When a surface Mo atom (bonded to H and 10 Mo, and to C and Ga of the adsorbate; 0.2 Å above the adsorbate-free surface's top heavy atom) beside reacted GaEt3 (split into C4H10Ga (on Mo) and C2H5 (on Mo)) on bare Mo(110) (coverage 0.89 per nm²) is calculated with PBEsol ΔSCF on r2SCAN+rVV10 geometries (remark: its lab check passed, but had no case like this; other products may be lower), the core-level Mo 3d5/2 binding energy (from the Fermi level, calibrated to one measured line) is 227.96 eV and the core-level Mo 3d5/2 binding-energy shift (relative to the substrate's own line) is 0.06 eV.